Computed values

Within WC, ZrN (zirconium(III) nitride) [P63/mmc, hexagonal] is found to have a DOS within ~0.2 eV of E_F of 0.266 states/eV per atom.